Computed values

PBE run on tetragonal Sc2PCl3 in P4/mmm, P-site S (S_P), 1 out of 4 finished: density of states N(E) averaged over approximately E_F ± 0.4 eV = 0.229 states/eV per atom
AM05 run on hexagonal ReHfSi in P-62m, Si-site Ga (Ga_Si) (9-fold site), doped with 11.1% gallium finished: density of states N(E) averaged over approximately E_F ± 0.4 eV = 0.367 states/eV per atom
rev-vdW-DF2 run on TaW3S7Se in P3m1, neutral W vacancy (site 2 of 3), 36-atom cell finished: density of states N(E) averaged over approximately E_F ± 0.4 eV = 0.276 states/eV per atom
PBEsol run on InAu2Bi in P-6m2, Ag substituting for In, 12.5% Ag finished: density of states N(E) averaged over approximately E_F ± 0.4 eV = 0.314 states/eV per atom